We ran r²SCAN on monoclinic PSe₅Zr₄ [C2/m, #12] (+1.6% (001) biaxial strain) and found that its density of states within about 0.2 eV of the Fermi level is 0.349 states/eV per atom, its energy relative to the unstrained cell is 5.896 meV/atom and its mean in-plane stress, positive in tension is 2.440 GPa. We ran GGA-PBEsol on orthorhombic CrRuV₆ [Cmmm, #65] (external pressure of 5 GPa) and found that its density of states within about 0.2 eV of the Fermi level is 1.048 states/eV per atom.